Computed values

- RuInO$_4$, (001) thin film, thickness: approx. 8 Å, indexing: ordered cell: HSE06 (remark: not the ground state) largest spin moment on one atom 1.726 μB
- Nb$_3$Au$_2$ [I4/mmm], Pt atom occupying an Au lattice site ($\mathrm{Pt_{Au}}$), substitution level 1/10: SevenNet-0 (machine-learned potential) substitution energy -0.58 eV
- RbKAuAs(110) surface [Ama2], slab thickness = 9.7 Å: HSE06 ionization potential 2.05 eV
- TiCoNi4Al4 [Cm], (010) surface, 6.1 Å film: HSE06 (remark: doubtful: it includes the strain energy of another functional's geometry) surface energy 1.85 J/m2
- CdInAsS [R3m], (11-20) surface, 10.6 Å film: LDA calculated smallest direct gap 0.901 eV
- Cs$_2$PbCl$_2$At$_2$ [I4/mmm], neutral H in an interstitial position ($\mathrm{H_{i}}$), 35-atom simulation cell, with respect to the elemental phases: HSE06 (remark: doubtful: it includes the strain energy of another functional's geometry) formation energy 2.22 eV
- CaLa$_2$Pt$_2$ [P4/mbm], neutral La vacancy defect ($\mathrm{Vac_{La}}$), 30-atom simulation cell, with respect to the elemental phases: r²SCAN+SOC (remark: doubtful: it includes the strain energy of another functional's geometry) formation energy 2.71 eV
- Ta$_3$WMo$_8$(001) surface [Immm], slab thickness = 4.8 Å: r2SCAN density of states within about 0.2 eV of the Fermi level 1.567 states/eV per atom
- InAl$_2$BN$_4$ [P-42m], neutral Al vacancy defect ($\mathrm{Vac_{Al}}$), cell size N$_{atoms}$ = 64: r2SCAN net spin moment of the cell 3 μB, largest spin moment on one atom 0.411 μB
- Cu$_2$HgIn$_2$S$_5$ [Cm]: HISS electron effective mass 0.15 m_e
- BaSrPdAl [R3m], (11-20) surface, 6.6 Å film: r²SCAN+D3(BJ) work function 2.60 eV
- LuTlS2 [R-3m], Cd substituting for Tl, 1 in 7: MS0 net spin moment of the cell 0.998 μB, largest spin moment on one atom 0.301 μB
- La3Rh2In3 [P31m]: r2SCAN lattice constant a 7.707 Å, lattice constant c 3.992 Å
- TaNb3AsP3 [Cm], Sb substituting for P (site 5 of 6), 1 in 12: HSE06 density of states within about 0.4 eV of the Fermi level 0.156 states/eV per atom
- Mg$_2$CdSe$_2$Te(100) surface [Cmc2$_1$], slab thickness = 6.5 Å: HLE16 calculated band gap 3.22 eV
- Ta$_{24}$MoW$_{11}$ [Cm]: LDA density of states within about 0.4 eV of the Fermi level 0.928 states/eV per atom
- ordered Hf$_{0.5}$Ti$_{0.5}$NbO$_4$(010) surface [Imm2], slab thickness = 10.1 Å: HISS (remark: doubtful: it includes the strain energy of another functional's geometry) surface energy 0.61 J/m2
- Rh$_3$In$_4$(0001) surface [R-3m], slab thickness = 14.5 Å: r2SCAN mean distance to the nearest neighbour 2.727 Å, distance between the film's outermost nuclei 12.82 Å, shortest distance between two atoms 2.694 Å
- InGa$_2$P$_3$ [Pmn2$_1$], neutral In antisite on the Ga site ($\mathrm{In_{Ga}}$) (site 2 of 2), 24-atom simulation cell, with respect to the elemental phases: HSE06 (remark: doubtful: it includes the strain energy of another functional's geometry) formation energy 0.51 eV
- SnZn$_2$Sb$_2$(100) surface [I4cm], slab thickness = 12.5 Å: r2SCAN density of states within about 0.2 eV of the Fermi level 0.330 states/eV per atom
- BeCd4SSe4 [R3m]: PET-OMAD-S+D3(BJ) (machine-learned potential) volume 24.3 Å³/atom
- Ti$_3$Nb$_3$Pt$_2$ [R32]: r2SCAN volume 16.5 Å³/atom
- Al5P3AsSb [R3m], (11-20) surface, 4.0 Å film: r²SCAN+rVV10 (remark: doubtful: it includes the strain energy of another functional's geometry) surface energy 0.76 J/m2
- Ni$_3$Sn$_4$ [R-3m], neutral Ni antisite on the Sn site ($\mathrm{Ni_{Sn}}$) (6-fold site), cell size N$_{atoms}$ = 28: PBEsol density of states within about 0.4 eV of the Fermi level 0.523 states/eV per atom